Simulation summary

## beta-gallium oxide, beryllium substitutional on gallium (BeGa)
HSE06 results
(0/1+) level relative to the valence band maximum: 0.55 eV
(0/1+) level's depth below the conduction band minimum: 3.63 eV
(1-/0) level relative to the valence band maximum: 1.20 eV
(1-/0) level's depth below the conduction band minimum: 2.99 eV

## zinc-blende aluminum phosphide, aluminum-on-phosphorus antisite defect (AlP)
HSE06 results
remark: further charges may be stable
(1+/4+) level relative to the valence band maximum: 0.46 eV
(1+/4+) level's depth below the conduction band minimum: 1.83 eV
(0/1+) level relative to the valence band maximum: 1.16 eV
(0/1+) level's depth below the conduction band minimum: 1.14 eV
(1-/0) level relative to the valence band maximum: 1.52 eV
(1-/0) level's depth below the conduction band minimum: 0.77 eV

## orthorhombic tungsten trioxide in Pbcn, tungsten monovacancy (VW)
HSE06 results
(1+/2+) level relative to the valence band maximum: 0.94 eV
(1+/2+) level's depth below the conduction band minimum: 1.94 eV
(2-/1-) level relative to the valence band maximum: 1.90 eV
(2-/1-) level's depth below the conduction band minimum: 0.98 eV
(6-/2-) level relative to the valence band maximum: 2.35 eV
(6-/2-) level's depth below the conduction band minimum: 0.53 eV

## Lu2Ti4O11 in C2/c, oxygen self-interstitial (O(i))
HSE06 results
remark: further charges may be stable
(2+/4+) level relative to the valence band maximum: 1.03 eV
(2+/4+) level's depth below the conduction band minimum: 3.78 eV
(0/2+) level relative to the valence band maximum: 1.13 eV
(0/2+) level's depth below the conduction band minimum: 3.68 eV
(2-/0) level relative to the valence band maximum: 2.87 eV
(2-/0) level's depth below the conduction band minimum: 1.94 eV

## FePS in P21/c, arsenic substitutional on sulfur (AsS)
r2SCAN with HSE06 band edges results
remark: further charges may be stable
(1-/1+) level relative to the valence band maximum: 0.63 eV
(1-/1+) level's depth below the conduction band minimum: 0.56 eV

## beta-magnesium orthosilicate, lithium substitutional on magnesium (LiMg), at (0, 0, 0), Wyckoff 4a
r2SCAN with HSE06 band edges results
remark: further charges may be stable
(1-/0) level relative to the valence band maximum: 1.34 eV
(1-/0) level's depth below the conduction band minimum: 5.29 eV

## La2Ti2SiO9 in C2/m, lanthanum monovacancy (VLa), 4i position, fractional coordinates 0.11, 0, 0.69
DD-RSH-CAM results
(3-/1-) level relative to the valence band maximum: 2.52 eV
(3-/1-) level's depth below the conduction band minimum: 3.02 eV

## cubic yttrium oxide in Ia-3, hydrogen substitutional on oxygen (HO)
HSE06 results
(0/1+) level relative to the valence band maximum: 4.91 eV
(0/1+) level's depth below the conduction band minimum: 0.75 eV
(1-/0) level's depth below the conduction band minimum: 0.74 eV